Computed values

Task: estimate the DFT (r2SCAN) result for SrCu2Ag3 [P6/mmm].
Answer: interband imaginary permittivity ε″ at 3 eV 4.4 and interband imaginary permittivity ε″ at 5 eV 3.2

Q: What does DFT (r2SCAN) give for Hf2CuSb3 [P-4m2]?
A: The interband imaginary permittivity ε″ at 0.5 eV is 31, the interband imaginary permittivity ε″ at 0.75 eV is 28, the interband imaginary permittivity ε″ at 1 eV is 29, the interband imaginary permittivity ε″ at 1.25 eV is 20, the interband imaginary permittivity ε″ at 1.5 eV is 19 and the interband imaginary permittivity ε″ at 2 eV is 16.

Q: What does DFT (r2SCAN) give for YBi2SbO8 [Cmmm]?
A: The interband imaginary permittivity ε″ at 0.5 eV is 6.5, the interband imaginary permittivity ε″ at 0.75 eV is 10, the interband imaginary permittivity ε″ at 1 eV is 2.0, the interband imaginary permittivity ε″ at 1.25 eV is 0.27, the interband imaginary permittivity ε″ at 1.5 eV is 0.02 and the interband imaginary permittivity ε″ at 2 eV is 0.26.

Task: estimate the r²SCAN+rVV10 result for SnSiP [Cmcm].
Answer: interband imaginary permittivity ε″ at 3 eV 19 and interband imaginary permittivity ε″ at 5 eV 12

Task: estimate the DFT (r2SCAN) result for CuAgZn2 [P4/mmm].
Answer: interband imaginary permittivity ε″ at 3 eV 11 and interband imaginary permittivity ε″ at 5 eV 4.2

Q: What does r²SCAN+rVV10 give for Hg2UF6 [P-31m]?
A: The interband imaginary permittivity ε″ at 0.5 eV is 0.04, the interband imaginary permittivity ε″ at 0.75 eV is 0.01, the interband imaginary permittivity ε″ at 1 eV is 0.00, the interband imaginary permittivity ε″ at 1.25 eV is 0.00, the interband imaginary permittivity ε″ at 1.5 eV is 0.00 and the interband imaginary permittivity ε″ at 2 eV is 0.04.

Q: What does DFT (r2SCAN) give for Sc4RhIr3 [I4/mmm]?
A: The interband imaginary permittivity ε″ at 0.5 eV is 102, the interband imaginary permittivity ε″ at 0.75 eV is 87, the interband imaginary permittivity ε″ at 1 eV is 55, the interband imaginary permittivity ε″ at 1.25 eV is 38, the interband imaginary permittivity ε″ at 1.5 eV is 23 and the interband imaginary permittivity ε″ at 2 eV is 11.

Q: What does DFT (r2SCAN) give for LaMgAgAu [F-43m]?
A: The interband imaginary permittivity ε″ at 3 eV is 7.4 and the interband imaginary permittivity ε″ at 5 eV is 6.1.